First-principles data

The (010) facet of ordered Ge0.5Si0.5O2 in No. 7 (15.3 Å film) was studied in PBE+D3, where its specific surface energy equals 1.8 J/m^2.
Within revPBE, the (001) facet of Ag2Pd in No. 71 (8.6 Å film) (remark: doubtful: it includes the strain energy of another functional's geometry) is found to have a specific surface energy of 0.8 J/m^2.
The (11-20) surface of CuPt-ordered Ga2AsSb in R3m (6.3 Å film) was studied in DFT-PBEsol, where its specific surface energy equals 0.6 J/m^2.
Within EAM (force field), the (10-10) facet of hcp Al (4.9 Å film) is found to have a specific surface energy of 0.7 J/m^2. Measurements on Al (Fm-3m) find a mean surface energy of 1.14 J/m² (in ultra high vacuum or helium).
Within DFT-PBEsol, the (10-10) facet of ordered Ga0.5Al0.5 in No. 166 (10.0 Å film) is found to have a specific surface energy of 0.7 J/m^2.
The (010) facet of TiHfN in No. 65 (11.2 Å film) was studied in MACE-MPA-0 (machine-learned potential), where its specific surface energy equals 2.3 J/m^2.
The (010) facet of GaIn2PSb2 in No. 44 (13.3 Å film) was studied in MACE-MPA-0 (machine-learned potential), where its specific surface energy equals 0.4 J/m^2.
The (100) surface of marcasite-type RuP2 in Pnnm (7.7 Å film) was studied in CHGNet 0.3.0 (machine-learned potential), where its specific surface energy equals 1.1 J/m^2.